formula & space group & system & method & remark & electron affinity [eV] \\
\hline
lithium arsenide Li$_{3}$As & P6$_{3}$/mmc & (10$\bar{1}$0)-oriented surface, terminated by a half-occupied layer of Li, with Li$_{2}$As beneath, from the bulk band edges & DFT (r2SCAN) & - & 2.01 \\
Nb9O21(PO4) & I-4 & (120) surface, ending in O over O, O, O and O, from the bulk band edges & hybrid DFT (HSE06) & - & 5.36 \\
strontium aluminum oxide SrAl$_{2}$O$_{4}$ & C2 & (100)-oriented surface, Al$_{2}$O$_{2}$-terminated, with O beneath, from the bulk band edges & hybrid DFT (HSE06) & - & 2.17 \\
BrN$_{3}$Pr$_{6}$S$_{4}$ & Pnma & (101)-oriented surface, Pr-terminated, with Pr$_{2}$NS$_{2}$Br beneath, from the bulk band edges & DFT (r2SCAN) & 4f levels left out & 3.32 \\
BaDy2NiO5 & Immm & (010) surface, ending in 2 O over BaDy2NiO, from the bulk band edges & hybrid DFT (HSE06) & 4f levels left out & 2.55 \\
O$_{7}$SbY$_{3}$ & Cmcm & (011)-oriented surface, O-terminated, with 2 O beneath, from the bulk band edges & hybrid DFT (HSE06) & - & 2.28 \\
ClInTe & P2$_{1}$/c & (110)-oriented surface, Cl-terminated, with TeCl beneath, from the bulk band edges & r²SCAN+rVV10 & - & 4.61 \\
gallium sulfide GaS$_{2}$ & P$\bar{1}$ & (11$\bar{1}$)-oriented surface, S-terminated, with Ga beneath, from the bulk band edges & r²SCAN+rVV10 & - & 4.81 \\